Computed values

## 1T-TaTe2 (space group No. 164)
vdW-DF3-opt2 results
density: 9.08 g/cm³
energy above competing phases: 50 meV/atom
states at Fermi level: 0.64 per eV per atom
measured: TaTe2 (monoclinic, C2/m): density = 9.4 g/cm³ (298 K)

## HfZrN (space group No. 31)
r²SCAN results
density: 9.98 g/cm³
energy above competing phases: 3 meV/atom
cohesive energy: 7.01 eV/atom
states at Fermi level: 0.41 per eV per atom